Within ωB97M-V//PBE0-D3(BJ), the gas-phase reaction AlH3(py) → AlH3 + pyridine (py: pyridine) (remark: this method missed its lab check) is found to have a free energy change ΔG for the reaction at 500 K, 1 bar of 55 kJ/mol and a free energy change ΔG for the reaction at 700 K, 1 bar of 27 kJ/mol.